We ran DFT-LDA on trigonal Zn6SeS5 [P31m, no. 157] (remark: doubtful: it includes the strain energy of another functional's geometry) and found that its energy of mixing ΔE_mix (reference states: ZnS and ZnSe, both in space group P63mc) is 3.594 meV/atom. When orthorhombic Zn3Se2S [Cmc2_1, no. 36] is calculated with MS2 (remark: doubtful: it includes the strain energy of another functional's geometry), the energy of mixing ΔE_mix (reference states: ZnS and ZnSe, both in space group P63mc) is 4.711 meV/atom. When Zn2SeS [Cm] is calculated with HSE (remark: doubtful: it includes the strain energy of another functional's geometry), the energy of mixing ΔE_mix (reference states: ZnS and ZnSe, both in space group P63mc) is 5.622 meV/atom.